perovskite-phase SrTiO3 with Ba occupying 4 of the Sr sites in 8 formula units (one quasi-random cell, (001) film at -2% biaxial strain, space group P42mc, pseudocubic axes a ≤ b, single domain at 0 K and fixed strain) was studied in PBEsol (remark: the same calculation in r2SCAN+rVV10 missed its lab check; for one orientation of the dopants; the cell is polar, so this may be a frozen ferroelectric's response; omits the quantum motion that keeps real SrTiO3 non-polar), where its permittivity between fields of ±1 MV/cm (normal to the film) equals 30.0, its polarization induced by 1 MV/cm (normal to the film, in the stiffer sense) equals 2.47 μC/cm² and its energy density stored at 1 MV/cm (normal to the film, in the stiffer sense) equals 1.22 J/cm³.

Ga/Sb co-substituted anatase TiO2 with 1 Ga and 1 Sb on the Ti sublattice per 8 f.u. (space group P-42m, lowest-energy configuration sampled, fully relaxed at zero pressure, a ≤ b in the parent anatase frame, single domain, strain held fixed, 0 K) was studied in r2SCAN+rVV10 with PBEsol's Born charges and ε∞ (remark: this method missed its lab check), where its permittivity between fields of ±1 MV/cm (along b) equals 40.6, its polarization induced by 1 MV/cm (along b) equals 3.51 μC/cm² and its energy density stored at 1 MV/cm (along b) equals 1.75 J/cm³.

anatase TiO2 with 2 Er for Ti and 1 O vacancy in 12 formula units (lowest arrangement found, stress-free, space group P1, the ideal anatase cell's axes a ≤ b, single domain at 0 K and fixed strain) was studied in r2SCAN+rVV10 with PBEsol's Born charges and ε∞ (remark: this method missed its lab check; the cell is polar, so this may be a frozen ferroelectric's response), where its permittivity between fields of ±1 MV/cm (along a) equals 53.7, its polarization induced by 1 MV/cm (along a, in the stiffer sense) equals 3.80 μC/cm², its energy density stored at 1 MV/cm (along a, in the stiffer sense) equals 1.83 J/cm³, its polarization induced by 1 MV/cm (along a, in the softer sense) equals 5.52 μC/cm² and its energy density stored at 1 MV/cm (along a, in the softer sense) equals 2.90 J/cm³.

rutile TiO2 with 2 Sc for Ti and 1 O vacancy in 8 formula units (lowest arrangement found, (110) film clamped to the lattice of SnO2, space group Cm, the ideal rutile cell's axes a ≤ b, single domain at 0 K and fixed strain) was studied in LDA (remark: the same calculation in r2SCAN+rVV10 missed its lab check; for one orientation of the dopants; undoped rutile TiO2 comes out much too soft), where its permittivity between fields of ±1 MV/cm (normal to the film) equals 27.8, its polarization induced by 1 MV/cm (normal to the film, in the stiffer sense) equals 2.28 μC/cm² and its energy density stored at 1 MV/cm (normal to the film, in the stiffer sense) equals 1.13 J/cm³.

B1 MgO with 4 substitutional Be on the Mg sublattice per 16-formula-unit supercell (one quasi-random cell, (001) film clamped to the lattice of TiN, space group P1, pseudocubic axes a ≤ b, single domain at 0 K and fixed strain) was studied in LDA (remark: not checked against measurements; r2SCAN+rVV10 misses the rise in permittivity seen in real (Be,Mg)O films), where its permittivity between fields of ±1 MV/cm (normal to the film) equals 9.25, its polarization induced by 1 MV/cm (normal to the film, in the stiffer sense) equals 0.73 μC/cm² and its energy density stored at 1 MV/cm (normal to the film, in the stiffer sense) equals 0.36 J/cm³.

Mg/Ta co-substituted anatase TiO2 with 4 Mg and 8 Ta on the Ti sublattice per 12 f.u. (space group P-1, lowest-energy configuration sampled, fully relaxed at zero pressure, a ≤ b in the parent anatase frame, single domain, strain held fixed, 0 K) was studied in LDA (remark: the same calculation in r2SCAN+rVV10 missed its lab check), where its permittivity between fields of ±1 MV/cm (along b) equals 22.5, its polarization induced by 1 MV/cm (along b) equals 1.90 μC/cm² and its energy density stored at 1 MV/cm (along b) equals 0.95 J/cm³.

TiO2 in the rutile structure ((110) film clamped to the lattice of RhO2, space group Cmm2, the ideal rutile cell's axes a ≤ b, single domain at 0 K and fixed strain) was studied in PBEsol (remark: the same calculation in r2SCAN+rVV10 missed its lab check; the cell is polar, so this may be a frozen ferroelectric's response; undoped rutile TiO2 comes out much too soft), where its permittivity between fields of ±1 MV/cm (normal to the film) equals 177, its polarization induced by 1 MV/cm (normal to the film) equals 15.56 μC/cm² and its energy density stored at 1 MV/cm (normal to the film) equals 7.83 J/cm³.

Within PBEsol, anatase-phase TiO2 ((100) film at +0.5% biaxial strain, space group Imma, the ideal anatase cell's axes, single domain at 0 K and fixed strain) (remark: the same calculation in r2SCAN+rVV10 missed its lab check) is found to have a permittivity between fields of ±1 MV/cm (normal to the film) of 59.4, a polarization induced by 1 MV/cm (normal to the film) of 5.17 μC/cm² and an energy density stored at 1 MV/cm (normal to the film) of 2.57 J/cm³.

Within PBEsol, perovskite KNbO3 ((001) film at +1% biaxial strain, space group Amm2, pseudocubic axes a ≤ b, single domain at 0 K and fixed strain) (remark: the same calculation in r2SCAN+rVV10 missed its lab check; the cell is polar, so this may be a frozen ferroelectric's response) is found to have a permittivity between fields of ±1 MV/cm (normal to the film) of 165, a polarization induced by 1 MV/cm (normal to the film) of 14.56 μC/cm² and an energy density stored at 1 MV/cm (normal to the film) of 5.12 J/cm³.

rutile-phase TiO2 with 1 substitutional Zr on the Ti sublattice per 8-formula-unit supercell ((110) film at -2% biaxial strain, space group Imm2, the ideal rutile cell's axes a ≤ b, single domain at 0 K and fixed strain) was studied in LDA (remark: the same calculation in r2SCAN+rVV10 missed its lab check; for one orientation of the dopants; the field probably drives it into or near another form; the cell is polar, so this may be a frozen ferroelectric's response; undoped rutile TiO2 comes out much too soft), where its permittivity between fields of ±1 MV/cm (normal to the film) equals 190, its polarization induced by 1 MV/cm (normal to the film, in the stiffer sense) equals 13.11 μC/cm² and its energy density stored at 1 MV/cm (normal to the film, in the stiffer sense) equals 7.53 J/cm³.

Within LDA, perovskite CaTiO3 ((001) film at +3% biaxial strain, space group Pmn21, pseudocubic axes a ≤ b, single domain at 0 K and fixed strain) (remark: the same calculation in r2SCAN+rVV10 missed its lab check; the cell is polar, so this may be a frozen ferroelectric's response; r2SCAN+rVV10 overestimates undoped CaTiO3's permittivity) is found to have a permittivity between fields of ±1 MV/cm (normal to the film) of 53.8, a polarization induced by 1 MV/cm (normal to the film) of 4.68 μC/cm² and an energy density stored at 1 MV/cm (normal to the film) of 2.33 J/cm³.

Within LDA, rutile-phase TiO2 with 1 substitutional Te on the Ti sublattice per 16-formula-unit supercell (stress-free, space group Fmm2, the ideal rutile cell's axes a ≤ b, single domain at 0 K and fixed strain) (remark: the same calculation in r2SCAN+rVV10 missed its lab check; functionals disagree on how polar it is; undoped rutile TiO2 comes out much too soft) is found to have a permittivity between fields of ±1 MV/cm (along c) of 292, a polarization induced by 1 MV/cm (along c) of 25.78 μC/cm² and an energy density stored at 1 MV/cm (along c) of 9.91 J/cm³.

Within r2SCAN+rVV10 with PBEsol's Born charges and ε∞, rutile TiO2 codoped with 2 Al_Ti and 2 F_O per 8 f.u. (lowest-energy configuration found, relaxed at zero stress, space group Cm, ideal rutile axes a ≤ b, single domain, clamped, 0 K) (remark: this method missed its lab check; undoped rutile TiO2 comes out much too soft) is found to have a permittivity between fields of ±1 MV/cm (along c) of 64.8, a polarization induced by 1 MV/cm (along c, in the stiffer sense) of 5.41 μC/cm², an energy density stored at 1 MV/cm (along c, in the stiffer sense) of 2.62 J/cm³, a polarization induced by 1 MV/cm (along c, in the softer sense) of 5.90 μC/cm² and an energy density stored at 1 MV/cm (along c, in the softer sense) of 2.96 J/cm³.

Within PBEsol, anatase-phase TiO2 doped with 1 Ti-site and 1 interstitial Be per 8-formula-unit cell (lowest-energy configuration found, relaxed to zero stress, space group P1, parent anatase axes with a ≤ b, single domain at 0 K and constant strain) (remark: the same calculation in r2SCAN+rVV10 missed its lab check; the cell is polar, so this may be a frozen ferroelectric's response) is found to have a permittivity between fields of ±1 MV/cm (along b) of 59.6, a polarization induced by 1 MV/cm (along b, in the stiffer sense) of 4.82 μC/cm², an energy density stored at 1 MV/cm (along b, in the stiffer sense) of 2.36 J/cm³, a polarization induced by 1 MV/cm (along b, in the softer sense) of 5.56 μC/cm² and an energy density stored at 1 MV/cm (along b, in the softer sense) of 2.84 J/cm³.

Within PBEsol, perovskite-type TbScO3 (single-domain Pnma phase at 0 K, lattice fixed at its stress-free parameters, a ≤ b ≤ c in pseudocubic notation) (remark: not checked against measurements) is found to have a permittivity between fields of ±1 MV/cm (along c) of 29.9, a polarization induced by 1 MV/cm (along c) of 2.56 μC/cm² and an energy density stored at 1 MV/cm (along c) of 1.28 J/cm³.

Within PBEsol, Mg-doped rutile TiO2 with 2 Mg replacing Ti and 2 O vacancies per 8 formula units (lowest-energy configuration found, relaxed to zero stress, space group P1, ideal rutile axes with a ≤ b, single domain at 0 K and constant strain) (remark: the same calculation in r2SCAN+rVV10 missed its lab check; the rutile cell is probably only metastable; undoped rutile TiO2 comes out much too soft) is found to have a permittivity between fields of ±1 MV/cm (along b) of 26.4, a polarization induced by 1 MV/cm (along b, in the stiffer sense) of 2.24 μC/cm², an energy density stored at 1 MV/cm (along b, in the stiffer sense) of 1.11 J/cm³, a polarization induced by 1 MV/cm (along b, in the softer sense) of 2.26 μC/cm² and an energy density stored at 1 MV/cm (along b, in the softer sense) of 1.13 J/cm³.